Crystal; Case; Method; Remark; Orders of magnitude by which uptake on Cu(111) is faster than on SiOCH at 150 °C; Orders of magnitude by which uptake on Cu(111) is faster than on SiOCH at 250 °C; Orders of magnitude by which uptake on Cu(111) is faster than on SiOCH at 350 °C
bare Cu(111) versus methylated amorphous SiO2 (a model of SiOCH), with 2.8 Si-CH3 and 1.4 OH per nm²; "initial uptake of RuO4 after the inhibitor acetylacetone (enol) (100 Pa; a full layer wherever it stays), precursor at 10 Pa"; transition-state theory on rev-vdW-DF2//r2SCAN+rVV10 (no better than guessing on published processes); "this method missed its lab check on sticking probabilities; first steps on ideal surfaces, not a film's selectivity; one patch of a glass that a learned potential made; the slab may have a lower form; this approach missed its lab check on selectivity; uptake on Cu(111) may be too high; uptake on SiOCH may be too low"; 13.8; 11.9; 10.6